HSE run on body-centered cubic Na, r2SCAN structure finished: product ρλ of resistivity and mean free path (constant mean free path) = 14.3 ×10⁻¹⁶ Ω m²
GGA-PBEsol run on Nb₅N₆ (P6₃/mcm), r2SCAN structure finished: product ρλ of resistivity and mean free path (constant mean free path, along a) = 20.5 ×10⁻¹⁶ Ω m², product ρλ of resistivity and mean free path (constant mean free path, along c) = 14.6 ×10⁻¹⁶ Ω m², product ρλ of resistivity and mean free path (constant mean free path, from the conductivity's mean over directions) = 18.1 ×10⁻¹⁶ Ω m²